Computed values

transition-state theory with Eckart tunneling on PW6B95-D3(BJ)//ωB97X-D3(BJ) gives the insertion channel of the gas-phase SiF₂ + HfF₄ reaction leading to Hf(SiF₃)F₃ (remark: the same calculation in ωB97M-V missed its lab check on rates; a lower saddle may exist; part of the path wasn't followed, so the barrier may be higher; a far lower saddle may exist; overstated, as the saddle lies below the reactants; may be far slower at low pressure; another path may be far faster) a log10 rate constant (cm3 molecule-1 s-1, 100 °C, high-P limit) of -12.7, a log10 rate constant (cm3 molecule-1 s-1, 200 °C, high-P limit) of -12.9, a log10 rate constant (cm3 molecule-1 s-1, 300 °C, high-P limit) of -13.0 and a log10 rate constant (cm3 molecule-1 s-1, 400 °C, high-P limit) of -13.0. r2SCAN + one-dimensional multiphonon theory with HSE06 coupling predicts that the point defect Au_Mg in rock salt MgO (overall spin moment 1 μB when the defect charge is 0, 0 μB when it is -1) (remark: depends on where the coupling is taken; such values missed their lab check badly, and real capture can be far faster) has a σn (direct multiphonon, 300 K, q = 0) of 5.7e-20 cm². ωB97X-D3(BJ) gives the gas-phase addition MoO2Cl2 + SiCl(CH3)3 → MoO(Si(CH3)3(O))Cl3 a r_Si–Cl (broken bond, product geometry) of 3.71 Å, a Mayer bond index for the cleaved Si-Cl bond in the product of 0.00, a r(Mo–Cl) for the bond formed in the product of 2.31 Å, a Mayer bond index for the Mo-Cl bond formed in the product of 1.01, a r(Si–O) for the bond formed in the product of 1.71 Å and a Mayer bond index for the Si-O bond formed in the product of 0.83. DD-RSH-CAM gives Nb on Al's site in InAl3As4 [P-43m] (an ordered alloy) a minimum stable charge state of -1 e. binary-encounter-Bethe (BEB) theory on Hartree-Fock orbitals with an ωB97M-V threshold predicts that gaseous GeH2(AsH3) (name: (arsine)dihydridogermanium) (remark: this method missed its lab check) has a peak electron-impact TICS of 10.2 Å². binary-encounter-Bethe (BEB) theory on G0W0 levels//ωB97X-D3(BJ) gives gaseous Hf(NMe2)(OMe) (name: (dimethylamido)(methoxo)hafnium) (remark: not checked against measurements) a total electron-impact ionization cross section at 50 eV of 19.1 Å², a total electron-impact ionization cross section at 70 eV of 19.7 Å², a total electron-impact ionization cross section at 100 eV of 18.9 Å², a total electron-impact ionization cross section at 200 eV of 14.8 Å², a total electron-impact ionization cross section at 500 eV of 8.61 Å² and a total electron-impact ionization cross section at 1000 eV of 5.21 Å². HISS predicts that O_i in the interface region of Al₂O₃ on As-terminated In₀.₅Ga₀.₅As(001) (3.1 Å into the In0.5Ga0.5As from interface 1, the upper As-terminated (001) face of In0.5Ga0.5As against Al2O3, bonded to 1 As + 1 Ga at charge 0, bonded to 1 Al + 1 Ga at charge -2) (remark: one site in one model; not converged with the cell's size; its depth differs with its charge; the same calculation in HSE06 missed its lab check) has a U_eff = E(q+1) + E(q−1) − 2E(q) at q = -1 of -0.16 eV. r2SCAN + one-dimensional multiphonon theory with HSE06 coupling gives substitutional vanadium on the Ga site in zinc blende GaP (overall spin moment 2 μB when the defect charge is 0, 3 μB when it is -1) (remark: from an extrapolated curve; other routes probably dominate; such values missed their lab check badly, and real capture can be far faster) a σn (direct multiphonon, 300 K, q = 0) of 6.2e-16 cm². LAK on r2SCAN geometries predicts that an In atom (neighbours O at 2.07, 2.14, 2.15, 2.15 and 2.19 Å; nearest metal Zn at 3.02 Å; 2.54 Å from the defect) at an O vacancy (charge +2; the missing O was bonded to 2 In and 1 Zn; nearest metals Zn at 2.1 Å, In at 2.5 Å, In at 2.5 Å, Zn at 2.6 Å and In at 3.4 Å) in amorphous In-Zn oxide (In:Zn = 5:1) (remark: such values missed their lab check, which had only other elements; a learned potential made the glass) has an indium-115 quadrupolar coupling C_Q of -245 MHz and a η (EFG) of 0.57. TASK on r2SCAN geometries predicts that GaSb (F-43m) with Bi on 3.12% of the Sb sites (5.5×10²⁰ cm⁻³) (periodic array of neutral dopants, at the undoped r2SCAN+rVV10 lattice, no spin-orbit coupling) (remark: not checked against measurements) has a number of free charge carriers in the host bands per impurity atom of 0.00. DFT-HSE06 predicts that a Si dangling bond (backed by two O and one Si) with added Cl near the interface of SiO2 on Si(001) (model 2) (0.9 Å deep in a-SiO₂, measured from interface 1) (remark: one site in one model; the defect moves or rebonds away from this site; the site was built around H, so may be tight; a lower structure may be missing; not checked against measurements) has a passivation reaction energy referenced to molecular Cl₂ (EF at Si mid-gap, negative = exothermic) of -1.79 eV and a ΔE_rxn for passivation (HCl in, 1/2 H₂ out, EF at Si midgap, neg. = exothermic) of -0.81 eV. r2SCAN+rVV10 predicts that the etch step (*O)SiF3 + H2O(g) + H2O(g) → *OH + H2O(g) + SiF3(OH)(g) (H2O breaking the last Si-O back bond, with a second H2O as the proton's relay; once the site has reacted with 2 HF) on single-silanol-terminated (101) surface of α-cristobalite SiO₂ with a hydroxyl density of 4.9 nm⁻² (periodic slab with a lateral area of 1.63 nm²) has a zero-point contribution to the pre-reaction co-adsorption energy of the two molecules of 0.25 eV and a ZPE contribution to the overall reaction energy (reactants and products both separated) of 0.05 eV.